DFT results

| Compound | Case | Theory | Remark | Shortest O-Rh distance [Å] | Bader charge of the O solute [e] | Expansion normal to the boundary, relative to the clean one [Å] |
|---|---|---|---|---|---|---|
| O-doped Σ9 (221)[1-10] symmetric tilt grain boundary in fcc Rh | interstitial, 4.62 solute atoms per nm² | r²SCAN | the solute changed the boundary's structure | 1.91 | -0.85 | 0.35 |